Simulation summary

| Crystal | Symmetry | System | Functional | Formation energy [eV] |
|---|---|---|---|---|
| W2Mo4C5Si | P3m1 | neutral Si-on-Mo antisite (site 2 of 4), 48-atom cell, from the pure elements | DFT-PBEsol | 3.58 |